Calculated properties

According to LAK on r2SCAN geometries, an H atom (of a hydroxyl; nearest O at 0.974 and 2.22 Å; its O has Ga at 1.87 Å (which has 4 O), Zn at 2.08 Å (4 O), Zn at 2.20 Å (4 O)) at interstitial H (charge +1; as a hydroxyl; nearest metals Zn at 2.5 Å, Ga at 2.5 Å, Zn at 2.6 Å, Zn at 2.9 Å and Zn at 3.1 Å) in Ga-Zn-O in the amorphous phase (Ga:Zn at. ratio 1:2) (remark: such values missed their lab check, which had only other elements; a learned potential made the glass) has a ²H C_Q of 0.274 MHz and a quadrupolar asymmetry parameter η_Q of 0.01. At the CCSD(T) with measured sublimation enthalpies and rev-vdW-DF2's formation energy of the solid level, the reaction TiCpCl3(g) + 2 SiH3CH3(g) → TiSi2(s) + CpH(g) + 2 CH4(g) + 3 HCl(g) shows a Δ_rH(298 K) of 1.95 eV. According to ωB97M-V/SMD//B3LYP-D4, the aqueous cleavage of the Si-O bond of Si(OH)2F-OH by H2F3⁻ (3 further explicit waters, etchant at 1 mol/L, associative path) (remark: this method missed its lab check) has an electronic energy ΔE of the prereaction complex referenced to the free reactants of -64.1 kJ mol⁻¹, a ΔE_elec of TS1 (Si-F formation) vs. separated reactants of -42.8 kJ mol⁻¹, an electronic energy of intermediate 1 (adduct) referenced to the infinitely separated reactants of -69.8 kJ mol⁻¹, a TS2 electronic energy (3 × H transfer, vs. free reactants) of -45.1 kJ mol⁻¹, a ΔE_elec of INT2 (adduct) vs. separated reactants of -71.9 kJ mol⁻¹ and an electronic energy of TS3 (Si-O bond cleavage) relative to the separated reactants of -58.9 kJ mol⁻¹. At the r2SCAN+rVV10 level, the band of the Si-H stretch of SiH bonded to three Si (the higher in wavenumber of 2 such; one mode per cell) at the reacting site after the step Si-H* + Hf(NEt2)4 → Si-Hf(NEt2)3* + HNEt2 on H–Si(100)(2×1) with one Si–H bond per dimer atom (cell area 1.2 nm²) (remark: the product may have lower forms) shows a mean bond distance of the stretching bonds of 1.489 angstrom and a longitudinal interatomic force constant (Cartesian IFC) of the bond of 16.2 eV/Å². At the dielectric-dependent r2SCAN hybrid on r2SCAN geometries level, Si-site Mo in the core of the 90° Si-core Shockley partial in CSi (space group F-43m) (Burgers vector 1/6⟨112⟩, line along ⟨110⟩, glide plane (111), core structure: glide set, with the double-period reconstruction, one defect per 12.3 Å of line) (remark: the same calculation in r2SCAN missed its lab check in Si) shows a binding energy to the dislocation in charge state +1 (positive = attractive) of 1.02 eV. According to binary-encounter-Bethe (BEB) theory on G0W0 levels//ωB97X-D3(BJ), gaseous Pt(CO)3(SMe2) (name: tricarbonyl(dimethyl sulfide)platinum) (remark: not checked against measurements) has a total electron-impact ionization cross section at 50 eV of 24.6 Å², a total electron-impact ionization cross section at 70 eV of 26.3 Å², a total electron-impact ionization cross section at 100 eV of 25.9 Å², a total electron-impact ionization cross section at 200 eV of 21.0 Å², a total electron-impact ionization cross section at 500 eV of 12.6 Å² and a total electron-impact ionization cross section at 1000 eV of 7.70 Å². At the r2SCAN+rVV10 level, tetragonal (P42/nmc) HfO2 co-doped with 3.12 at.% Sc and 3.12 at.% P (cation basis) (zero stress, one Hf30ScPO64 special quasirandom structure (SQS)) (remark: not checked against measurements; the cell is held, and may deform if free) shows an average ion-clamped dielectric constant ε_∞ of 4.69. At the transition-state theory on r2SCAN+rVV10 level, the reaction Te-O + H2O → Te-OH + H-O of one molecule with one Te-O bond in non-crystalline TeO2 (one site chosen for a low-lying TS, d(Te–O) = 2.13 Å, ∠Te–O–Te = 112°, 4 O on the attacked Te, 2 Te on the leaving O) (remark: not checked against measurements; a learned potential made the glass; other bonds change too; may be several orders of magnitude too high; includes the molecule's move from another atom, where it may react more easily; a higher saddle may lie on the way; no tunnelling or back reaction) shows a base-10 logarithm of the unimolecular rate constant in s⁻¹ for reaction of the pre-reactive complex at 25 °C of 2.9. At the GGA-PBEsol level, a single Rh adatom at an A step (with a square microfacet) of Au(111) (remark: the same calculation in r2SCAN+rVV10 missed its lab check on barriers; the adatom is metastable, as it's lower once it enters or rearranges the surface) shows an E_a for hopping on the upper terrace of 0.162 eV, an edge-diffusion activation barrier at the lower step edge (hop mechanism) of 0.831 eV, a descent saddle-point energy for the hop mechanism, relative to the upper-edge adsorption site of 0.790 eV, an E_ES (hopping), descent saddle relative to terrace saddle of 0.501 eV, an exchange barrier for interlayer transport down the step, measured from the upper-edge site of 0.036 eV and an Ehrlich–Schwoebel barrier for exchange (step-descent saddle energy minus terrace saddle energy) of -0.253 eV. According to DD-PBE0 on HSE06 geometries, tantalum incorporated on the hafnium sublattice next to lanthanum incorporated on the hafnium sublattice in polar orthorhombic HfO2 (space group Pca2_1) (charge -1, spin 1/2, about C1 symmetry, nucleus: O with 1 Ta at 1.94 Å, 1 Hf at 2.05 Å and 1 La at 2.41 Å, 1.94 Å from the atom with the most spin) (remark: the electron may be partly the host's own) has an isotropic ¹⁷O hyperfine constant A_iso of 2.83 MHz, an axial component of the ¹⁷O hyperfine tensor, (A∥ − A_iso)/2 of -3.21 MHz, a ¹⁷O C_Q of -1.51 MHz and a net unpaired spin inside the atomic Voronoi polyhedron of 0.037 electrons. According to RPBE-D3//r2SCAN+rVV10, HBr/diamond(111) with 1 ML of H atop the surface C atoms (intact molecule, surface coverage 1.14 nm^-2) (remark: not checked against measurements) has an E_slab+ads − E_slab − E_ads,free of -0.17 eV. According to r²SCAN, an O atom (bonded to 4 Zn; 2.58 Å from the defect) at an O vacancy holding two H (charge +2; as one H on metal and a hydroxyl; the missing O was bonded to 4 Zn; nearest metals Zn at 1.9 Å, Zn at 2.0 Å, Zn at 2.2 Å, Zn at 2.4 Å and Zn at 2.7 Å) in In-Zn-O in the amorphous phase (In:Zn at. ratio 1:5) (remark: not checked against measurements; a learned potential made the glass; without the cell's charged background, about 0.2 eV higher per unit of positive charge; with the core hole its sign may differ) has an O 1s binding energy shift without final-state effects, relative to the O average in the defect-free film of 0.19 eV and an initial-state contribution to the O 1s binding energy shift, referenced to the same atom with no defect present of 0.12 eV. According to TASK on r2SCAN geometries, GaSb (F-43m) with S on 6.25% of the Sb sites (1.1×10²¹ cm⁻³) (periodic array of neutral dopants, at the undoped r2SCAN+rVV10 lattice, no spin-orbit coupling) (remark: not checked against measurements) has an undoped-host L-valley offset E_L − E_c of 0.225 eV, a change from undoped to doped in the band-edge-referenced energy of the L conduction valley of 0.283 eV and an undoped-host conduction valley offset from the CBM at 0.81 along Γ→X of 0.683 eV. According to HISS, Hf on the Si site near the interface of HfO2 on Si(001) (8.1 Å into the Si from interface 2, the lower (001) face of Si against HfO2, at a site bonded to 4 Si) (remark: one site in one model; shallow levels aren't counted; includes a wider rearrangement of the stack; its depth differs with its charge) has a charge state of lowest formation energy with E_F at the silicon valence band edge of 2 e and a stable charge state with the Fermi level at the conduction band minimum of Si of 0.00 e. According to PBE0-D3(BJ) on r2SCAN+rVV10 geometries, the reaction Si-H + H2S → Si-SH + H2 of one molecule with one Si-H bond in hydrogenated amorphous silicon, with 10% H (modelled as H12Si108) (at one 1.49 Å bond picked as typical, with the attacked Si bonded to 1 H and 3 Si, and the leaving H to 1 Si) (remark: barely checked against measurements; a learned potential made the glass; other bonds change too; probably about 0.2 eV too low, to judge by coupled cluster on molecules; includes the molecule's move from another atom, where it may react more easily) has a ΔE‡ relative to the molecule's lowest minimum beside the bond of 0.61 eV. According to rev-vdW-DF2 with spin-orbit coupling, a bilayer of ZrSSe (S-Zr-Se from the bottom) on HfSe2 in AbC BcA stacking (sites lettered from the bottom, anions in capitals, strained to a common lattice) (remark: not checked against measurements; rough, as the gap is nearly or fully closed) has a VBM at Γ relative to the vacuum level above of -5.537 eV, a fraction of the VBM state localized on layer 1 from the bottom of 99 %, a fraction of the VBM state localized on layer 2 from the bottom of 1 %, a CBM energy at the M point referenced to the top-surface vacuum level of -5.451 eV, a layer-resolved CBM weight (layer 1, numbered bottom to top) of 33 % and a layer-resolved CBM weight (layer 2, numbered bottom to top) of 67 %. According to r²SCAN, Zn2SnO4 (P4122) doped with 3.1×10^21 cm^-3 Ga on Zn sites (12.5% substitution) (periodic array of neutral dopants, site beside 6 O, at the undoped r2SCAN lattice, a competing form, moved to the site beside 4 O, site symmetry 2) (remark: not checked against measurements) has an energy relative to the lowest-energy form with site symmetry 2 of 0.23 eV, an average Ga nearest-neighbor distance of 1.909 angstrom, a d_min(Ga–NN) of 1.893 angstrom, a longest bond distance from Ga to its first coordination shell of 1.924 angstrom and a deviation of the gallium position from the ideal site of 0.01 angstrom. According to r²SCAN, Mn diffusion along the Σ3 (112)[1-10] symmetric tilt grain boundary in bcc Mo (remark: this method missed its lab check) has an E_m of the Mn–vacancy complex on Mo sites, ∥ [1-10] of 1.47 eV, an E_m of the Mn–vacancy complex on Mo sites, ∥ [11-1] of 1.36 eV, an E_m(Mn_i) along [1-10], interstitial or interstitialcy of 1.10 eV and an E_m(Mn_i) along [11-1], interstitial or interstitialcy of 1.31 eV. According to HSE, a lithium interstitial next to zirconium incorporated on the silicon sublattice in quartz (O2Si) (space group P3_221) (charge 0, spin 1/2, about C2 symmetry, nucleus: Zr with 4 O at 1.95 to 2.08 Å, part of the defect and with the most spin) (remark: not checked against measurements) has a ⁹¹Zr nuclear quadrupole coupling constant (NQCC) of -56.0 MHz and an electric field gradient asymmetry parameter of 0.02. According to ωB97M-V//r2SCAN+rVV10, the reaction La(CF3COO)2* + Cl* + CF3COOH(g) → La(CF3COO)3* + HCl(g) at a top La atom (originally bonded to 8 Cl) on LaCl3(10-10) surface (1.96 nm² surface cell) (remark: not checked against measurements) has a ligand uptake energy (negative = exothermic) of -0.20 eV. According to PBEsol with a finer k-mesh on r2SCAN+rVV10 geometries, a shorted capacitor of polar (Pca21) Hf0.5Zr0.5O2 (001) between Ta-ended TaN(111) electrodes (8 cation planes thick, ordered alloy, rock-salt TaN strained to fit the film, abrupt single-domain model, polarization counted from cubic fluorite, with 1/2 O added for each outermost cation at its top interface, at the bottom electrode) (remark: the same calculation in r2SCAN+rVV10 missed its lab check; an electrode reconstructed; includes any change in the interface's bonding) has a ferroelectric modulation of the electron barrier height (polarisation away from minus towards the electrode) of -0.72 eV. According to r²SCAN, cobalt incorporated on the titanium sublattice in cubic O3SrTi (space group Pm-3m) has a Bader charge of the Co atom in charge state +3 of 1.75 e. At the r²SCAN level, vacancy-mediated migration of manganese in AlOs (space group Pm-3m) (Al-site substitutional–vacancy pair, vacancy also on the Al site) (remark: in the lowest pair an atom of Os has filled the Al vacancy and left its own site empty) shows a Bader charge on Mn in the most stable configuration of 0.83 e, a magnetic moment of Mn in the lowest-energy state of 2.68 μB, a relaxation volume in the lowest-energy state of -1.5 Å^3, a shortest Mn-Os distance in the lowest-energy state of 2.56 angstrom and a shortest Mn-Al distance in the lowest-energy state of 2.99 angstrom. At the HSE level, tungsten incorporated on the boron sublattice in Al7BN8 (space group Cm) (alloy with ordered site occupancies) shows an emission bandwidth at 300 K for electron capture by a center of charge +2 of 0.67 eV.